Relaxed structures from a DFT study of a free-standing 1.03 nm thick (100) film of Ta2Si (I4/mcm); 10 atomic layers, both faces Si-terminated

They can include metastable forms, forms that only their symmetry keeps from distorting, and reference structures, such as a clean host or a free molecule. Many lattices were held, and may come from another functional.

A film (8 Si and 12 Ta atoms), relaxed in PBEsol:
20
Lattice="5.0566 0 0 0 6.17 0 0 0 24.3" pbc="T T F"
Si 1.264 3.085 7.582
Si 3.792 3.085 7.582
Ta 0 1.031 8.63
Ta 2.528 5.139 8.63
Ta 2.528 2.023 9.621
Ta 0 4.147 9.621
Si 1.264 0 10.652
Si 3.792 0 10.652
Ta 0 2.098 11.564
Ta 2.528 4.072 11.564
Ta 2.528 0.987 12.736
Ta 0 5.183 12.736
Si 1.264 3.085 13.648
Si 3.792 3.085 13.648
Ta 0 1.062 14.679
Ta 2.528 5.108 14.679
Ta 2.528 2.054 15.67
Ta 0 4.116 15.67
Si 1.264 0 16.718
Si 3.792 0 16.718

A film (8 Si and 12 Ta atoms), relaxed in r2SCAN:
20
Lattice="5.0566 0 0 0 6.17 0 0 0 24.3" pbc="T T F"
Si 1.264 3.085 7.552
Si 3.792 3.085 7.552
Ta 0 1.027 8.602
Ta 2.528 5.143 8.602
Ta 2.528 2.023 9.6
Ta 0 4.147 9.6
Si 1.264 0 10.636
Si 3.792 0 10.636
Ta 0 2.095 11.572
Ta 2.528 4.075 11.572
Ta 2.528 0.99 12.728
Ta 0 5.18 12.728
Si 1.264 3.085 13.664
Si 3.792 3.085 13.664
Ta 0 1.062 14.7
Ta 2.528 5.108 14.7
Ta 2.528 2.058 15.698
Ta 0 4.112 15.698
Si 1.264 0 16.748
Si 3.792 0 16.748
